C on N's site next to O on N's site in wurtzite AlN [P63mc] (charge -1, spin 1/2, about Cs symmetry, nucleus: Al with 3 N at 1.90 to 1.95 Å and 1 O at 2.02 Å, with the most spin, mean of 2 alike) was studied in PBEsol on HSE06 geometries (remark: this charge is never the stable one; the isotropic part lacks core polarization), where its isotropic component of the aluminum-27 hyperfine interaction equals 204 MHz and its ²⁷Al anisotropic hyperfine constant b (A∥ = a + 2b) equals 14.5 MHz.
Within PBEsol on HSE06 geometries, the Zr-F pair (Zr_Al–F_O) in alpha-alumina (charge +1, spin 1/2, about C1 symmetry, nucleus: Al with 6 O at 1.83 to 1.98 Å, 3.56 Å from the atom with the most spin) (remark: the isotropic part lacks core polarization) is found to have an isotropic component of the aluminum-27 hyperfine interaction of 18.6 MHz and a ²⁷Al anisotropic hyperfine constant b (A∥ = a + 2b) of 1.01 MHz.